Computed values

At the r2SCAN meta-GGA level, C4 Si3 Zr1 [P-4m2] shows an E_f of -0.17 eV atom⁻¹. At the r2SCAN meta-GGA level, RbZnP [P63/mmc] shows an E_f of -0.55 eV atom⁻¹. At the GGA-PBEsol level, HfTiGe (hafnium titanium germanide) [I4/mmm] shows an E_f of -0.73 eV atom⁻¹. According to MACE-MPA-0 (machine-learned potential), BaSrO4 (barium strontium oxide) [Pmmm] (1 + 1 superlattice) has an E_f of -2.01 eV atom⁻¹. At the PET-MAD-S 1.6 (machine-learned potential) level, the Mg-La-Zn compound Mg4LaZn3 [P4/mmm] shows an E_f of -0.18 eV atom⁻¹. At the GGA-PBEsol level, SrCaPt2Zn [Imm2] shows an E_f of -0.78 eV atom⁻¹. At the HSE06 hybrid DFT level, Pd6In3Tl2Ga [Cmmm] shows an E_f of -0.56 eV atom⁻¹. According to PET-MAD-S 1.6 (machine-learned potential), CsLi2Bi [Pmmn] has an E_f of -0.62 eV atom⁻¹. According to GGA-PBEsol, the Ba-Pt-Cu compound BaPt2Cu2 [I4/mmm] has an E_f of -0.24 eV atom⁻¹. According to GGA-PBEsol, AgTe2 (silver telluride) [C2/c] has an E_f of -0.01 eV atom⁻¹. According to HSE06 hybrid DFT, LaGaSe2 (lanthanum gallium selenide) [R-3m] has an E_f of -1.46 eV atom⁻¹. According to HSE06 hybrid DFT, Bi4 Ga1 In5 N2 [C2] has an E_f of 0.17 eV atom⁻¹. At the HSE06+D3(BJ) level, HfZrTiS6 (hafnium zirconium titanium sulfide) [P312] shows an E_f of -1.76 eV atom⁻¹. According to MS2, O1 S2 Sr3 [P-3m1] (remark: doubtful: it includes the strain energy of another functional's geometry) has an E_f of -2.41 eV atom⁻¹. At the WC level, HgAs2 (mercury arsenide) [Fmmm] (remark: doubtful: it includes the strain energy of another functional's geometry) shows an E_f of 0.27 eV atom⁻¹. According to r2SCAN meta-GGA, the Ag-Zn-Ga compound Ag2ZnGa [I-4m2] has an E_f of 0.03 eV atom⁻¹. According to PET-OMAD-S (machine-learned potential), the Ta-Nb-Mo compound TaNb2Mo5 [I4/mmm] has an E_f of -0.11 eV atom⁻¹. According to HSE06 hybrid DFT, Cu3Ge [Pm-3m] (remark: doubtful: it includes the strain energy of another functional's geometry) has an E_f of 0.00 eV atom⁻¹. According to MACE-MPA-0 (machine-learned potential), the Sr-Cu-Al compound SrCu2Al9 [P6/mmm] has an E_f of -0.14 eV atom⁻¹. According to GGA-PBEsol, the Cu-Au-Bi-In compound CuAu2BiIn [P3m1] has an E_f of 0.01 eV atom⁻¹. At the GGA-PBEsol level, the Ca-Cd-Ag-In compound CaCdAgIn [F-43m] shows an E_f of -0.31 eV atom⁻¹. According to GGA-PBEsol, the Mo-Pt compound MoPt3 [P63/mmc] has an E_f of -0.26 eV atom⁻¹. According to optB88-vdW, Mg3ZnNi2In3 [P-62m] has an E_f of -0.10 eV atom⁻¹. According to DFT-LDA, LiLu2NbO6 (lithium lutetium niobium oxide) [R3] (remark: doubtful: it includes the strain energy of another functional's geometry) has an E_f of -3.40 eV atom⁻¹.